compound  symmetry  case  method  remark  result
W2Ru5Ni  Amm2  +1% biaxial strain in the (001) plane  HSEsol  -  electronic DOS in a window of about ±0.2 eV centered on the Fermi energy 0.437 states/eV per atom
YPd<sub>4</sub>Cu<sub>2</sub>Si  R-3m  -0.75% biaxial strain in the (0001) plane  r²SCAN  -  electronic DOS in a window of about ±0.2 eV centered on the Fermi energy 0.436 states/eV per atom; strain energy E<sub>s</sub> 1.116 meV/atom; average in-plane stress (tensile positive) -1.637 GPa
HfZrSi<sub>2</sub>  P4/mmm  -  PBEsol  -  electronic DOS in a window of about ±0.2 eV centered on the Fermi energy 0.239 states/eV per atom; mean Fermi speed 3.850 10⁵ m/s
Na3Ga  P4/mmm  -  LDA  -  electronic DOS in a window of about ±0.2 eV centered on the Fermi energy 0.489 states/eV per atom; mean Fermi speed 6.926 10⁵ m/s
CaPdAu  Imma  -  r²SCAN  -  electronic DOS in a window of about ±0.2 eV centered on the Fermi energy 0.284 states/eV per atom
HfTiTe<sub>4</sub>  P2/m  -  rVV10  -  electronic DOS in a window of about ±0.2 eV centered on the Fermi energy 0.384 states/eV per atom; energy relative to the P2/c phase 0.530 meV/atom
Ni<sub>7</sub>Sn<sub>3</sub>  C2/m  -  HSE06  -  electronic DOS in a window of about ±0.2 eV centered on the Fermi energy 0.343 states/eV per atom
TiAgCo<sub>2</sub>  P4/mmm  -  mBEEF  doubtful: it relaxed to a cell whose proportions differ from the given one's by over 8%  electronic DOS in a window of about ±0.2 eV centered on the Fermi energy 0.560 states/eV per atom; mean Fermi speed 3.568 10⁵ m/s; spin polarization near the Fermi level 0.70 %; largest local spin magnetic moment μ<sub>spin</sub> 1.587 μ_B